* VFeP2S6 (C2), +1% biaxial strain in the (001) plane: HSE06 hybrid DFT (remark: doubtful: it includes the strain energy of another functional's geometry) strain-induced change in total energy 1.765 meV per atom
* W4S3Se2Te3 (Pm), -1.5% biaxial strain in the (001) plane: r2SCAN+rVV10 strain-induced change in total energy 7.452 meV per atom, mean in-plane stress σ∥ (positive = tensile) -3.468 GPa
* Co3NiSi8 (I4/mmm), +2% biaxial strain in the (001) plane, other dimensions held: PET-OMat-S (machine-learned potential) strain-induced change in total energy 8.942 meV per atom, mean in-plane stress σ∥ (positive = tensile) 5.316 GPa
* ordered Si0.625Ge0.375 (P-43m), -1% biaxial strain in the (110) plane: PET-OMat-S (machine-learned potential) strain-induced change in total energy 2.305 meV per atom, mean in-plane stress σ∥ (positive = tensile) -1.760 GPa
* anatase TiO2 (I41/amd), +3% biaxial strain in the (001) plane, other dimensions held: Buckingham (force field) strain-induced change in total energy 29.72 meV per atom, mean in-plane stress σ∥ (positive = tensile) 12.73 GPa
* ordered Hf0.5Ti0.5S2 (P-3m1), +2% biaxial strain in the (0001) plane, other dimensions held: rev-vdW-DF2 strain-induced change in total energy 8.033 meV per atom, mean in-plane stress σ∥ (positive = tensile) 3.202 GPa
* PtPI, 2D slab, +1% biaxial strain in its plane: DFT (PBE) strain-induced change in total energy 1.830 meV per atom, mean in-plane 2D stress (positive = tensile) 0.740 N/m
* CoNi3Si8 (Pmmm), +2.25% shear strain between [001] and [100]: PET-OMat-S (machine-learned potential) strain-induced change in total energy 0.664 meV per atom, tangential stress 0.695 GPa
* CO2 (Ima2), -2% biaxial strain in the (010) plane: MACE-MPA-0 (machine-learned potential) strain-induced change in total energy 7.330 meV per atom, mean in-plane stress σ∥ (positive = tensile) -6.189 GPa
* α-BeSO4, -1% uniaxial strain along [110]: DFT (PBEsol) strain-induced change in total energy 0.393 meV per atom, σ_uniaxial (tensile > 0) -0.533 GPa
* zinc blende GaAs, +1.5% biaxial strain in the (001) plane: Tersoff (force field) strain-induced change in total energy 4.106 meV per atom, mean in-plane stress σ∥ (positive = tensile) 1.899 GPa
* FeCo2Ga (Cmmm), +1% biaxial strain in the (001) plane: SevenNet-0 (machine-learned potential) strain-induced change in total energy 0.569 meV per atom, mean in-plane stress σ∥ (positive = tensile) 0.784 GPa
* MgScAlO4 (R3m), +0.5% biaxial strain in the (0001) plane: DFT (PBEsol) strain-induced change in total energy 0.513 meV per atom, mean in-plane stress σ∥ (positive = tensile) 1.496 GPa
* Sr2TiSnO6 (Fm-3m), +3% uniaxial strain along [110]: PET-OMat-S (machine-learned potential) strain-induced change in total energy 7.948 meV per atom, σ_uniaxial (tensile > 0) 6.451 GPa
* HfZrSnSe6 (P3m1), +2% biaxial strain in the (0001) plane, other dimensions held: PBE+D3(BJ) strain-induced change in total energy 8.118 meV per atom, mean in-plane stress σ∥ (positive = tensile) 2.553 GPa
* ordered In0.5Al0.5Sb (P-4m2), +4.5% shear strain between [001] and [110]: PET-MAD-S 1.6 (machine-learned potential) strain-induced change in total energy 5.790 meV per atom, tangential stress 1.302 GPa
* LaYAl2O6 (I-42m), -1.2% uniaxial strain along [110]: DFT (PBEsol) strain-induced change in total energy 1.310 meV per atom, σ_uniaxial (tensile > 0) -3.288 GPa
* β-Ag2HgI4, -1.2% biaxial strain in the (001) plane: PET-OMat-S (machine-learned potential) strain-induced change in total energy 0.513 meV per atom, mean in-plane stress σ∥ (positive = tensile) -0.178 GPa
* SnSi5C6 (P3m1), -3% uniaxial strain along [0001]: GFN1-xTB (tight binding) strain-induced change in total energy 13.42 meV per atom, σ_uniaxial (tensile > 0) -12.47 GPa
* GeSi3 (P2/m), -2.4% biaxial strain in the (100) plane: DFT-LDA strain-induced change in total energy 16.14 meV per atom, mean in-plane stress σ∥ (positive = tensile) -5.317 GPa
* InGaAsSb (R3m), +3% biaxial strain in the (0001) plane: PET-OMAD-S (machine-learned potential) strain-induced change in total energy 13.82 meV per atom, mean in-plane stress σ∥ (positive = tensile) 2.498 GPa
* BaPbZr2O6 (Pmm2), +3% biaxial strain in the (001) plane, other dimensions held: vdW-DF strain-induced change in total energy 24.56 meV per atom, mean in-plane stress σ∥ (positive = tensile) 7.745 GPa
* ordered Sn0.1Ge0.7Si0.2 (R3m), +2.25% biaxial strain in the (0001) plane, other dimensions held: DFT (PBE) strain-induced change in total energy 10.38 meV per atom, mean in-plane stress σ∥ (positive = tensile) 3.061 GPa
* Al2NP (P3m1), +1.5% biaxial strain in the (0001) plane: DFT (PBEsol) strain-induced change in total energy 4.553 meV per atom, mean in-plane stress σ∥ (positive = tensile) 3.266 GPa